First-principles data

When LiPd$_2$Cu in Fm-3m is calculated with PET-OMAD-S (machine-learned potential), the volume per atom is 12.9 Å³/atom.
When Mn$_2$GaAlPb$_2$ in P4mm is calculated with MACE-MPA-0 (machine-learned potential) (remark: without LO-TO splitting), the highest phonon wavenumber at q = 0 (without LO–TO splitting) is 240 cm^-1.
When BiInS$_2$Te in Imm2 is calculated with GGA-PBEsol (remark: doubtful), the electron band mass is 0.90 m_e.
When beta-TiPt is calculated with GGA-PBE, the electronic density of states near the Fermi level (within about 0.2 eV) is 1.450 states/eV per atom.
We ran PBE+D4 on BaBiO2Cl in Cmcm (-1% biaxial strain in the (001) plane) and found that its orientationally averaged effective hole mass (harmonic average) is 2.381 m_e.
We ran GGA-PBEsol on NaCsGeH$_6$ in F-43m and found that its second-order elastic constant C$_{44}$ is 14.12 GPa, its Voigt-Reuss-Hill Poisson ratio ν$_{VRH}$ is 0.273, its longitudinal wave speed c$_L$ in a polycrystal is 3.562 km s⁻¹, its aggregate shear-wave velocity V$_S$ is 1.991 km s⁻¹ and its Debye temperature Θ$_D$ from the average sound velocity is 266.2 K.
When SiGe in P-3m1 (biaxial ε$_∥$ = +4.5%, (0001) plane) is calculated with DFT-LDA, the total energy per atom referenced to zero strain is 50.68 meV per atom and the mean in-plane normal stress in the tension-positive convention is 7.961 GPa.
When cubic calcium zirconium oxide is calculated with rigid-ion Morse (force field), the lowest zone-centre optic mode frequency (negative when imaginary) is -92.63 cm^-1.